DFT results

Task: estimate the hybrid DFT (HSE06) result for O-site P in monoclinic HfO2 (space group P2_1/c) (charge +2, spin 1/2, on the O site with 3 Hf at a mean 2.08 Å, about C1 symmetry, nucleus: O with 1 P at 1.69 Å and 3 Hf at 2.20 to 2.26 Å, 1.69 Å from the atom with the most spin) (remark: this charge is never the stable one).
Answer: p-orbital spin population in the atom's PAW sphere 0.045 electrons

Task: estimate the hybrid DFT (HSE06) result for a vacancy of O in Si2N2O (space group Cmc21) (charge +1, spin 1/2, about Cs symmetry, nucleus: N with 3 Si at 1.70 to 1.75 Å, 1.7 Å from the atom with the most spin, mean of 2 alike) (remark: this charge is never the stable one).
Answer: p-orbital spin population in the atom's PAW sphere 0.033 electrons

Task: estimate the hybrid DFT (HSE06) result for O-site P in α-quartz SiO2 (space group P3_221) (charge +1, spin 1, about C1 symmetry, nucleus: O with 2 Si at 1.61 to 1.62 Å, 3.25 Å from the atom with the most spin) (remark: the ground state is unsure).
Answer: p-orbital spin population in the atom's PAW sphere 0.012 electrons

Task: estimate the hybrid DFT (HSE06) result for Si-site Mn in beta-Si3N4 (space group P6_3/m) (charge -2, spin 5/2, about Cs symmetry, nucleus: N with 2 Si at 1.64 Å and 1 Mn at 1.99 Å, 1.99 Å from the atom with the most spin).
Answer: p-orbital spin population in the atom's PAW sphere 0.017 electrons

Task: estimate the hybrid DFT (HSE06) result for Ga on Al's site in alpha-Al2O3 (space group R-3c) (charge -1, spin 1/2, about C3 symmetry, nucleus: O with 3 Al at 1.80 to 1.91 Å and 1 Ga at 2.00 Å, 2.0 Å from the atom with the most spin, mean of 3 alike) (remark: this charge is never the stable one).
Answer: p-orbital spin population in the atom's PAW sphere 0.074 electrons

Q: What does hybrid DFT (HSE06) give for Ga-site Mg adjacent to the Ga vacancy in wurtzite GaN (charge -1, spin 3/2, about C1 symmetry, nucleus: N with 3 Ga at 1.93 to 1.94 Å, 3.6 Å from the atom with the most spin)?
A: The p-orbital spin population in the atom's PAW sphere is 0.528 electrons.

Q: What does hybrid DFT (HSE06) give for In-site Ni in bixbyite In2O3 (charge -1, spin 1, on the In site with 6 O at a mean 2.18 Å, about S6 symmetry, nucleus: O with 3 In at 2.11 to 2.19 Å and 1 Ni at 2.15 Å, 2.15 Å from the atom with the most spin, mean of 6 alike)?
A: The p-orbital spin population in the atom's PAW sphere is 0.028 electrons.

Q: What does hybrid DFT (HSE06) give for N at an interstitial site in monoclinic Ga2O3 (charge +2, spin 1/2, about C1 symmetry, nucleus: O with 1 N at 1.35 Å and 2 Ga at 2.00 to 2.21 Å, 1.35 Å from the atom with the most spin)?
A: The p-orbital spin population in the atom's PAW sphere is 0.104 electrons.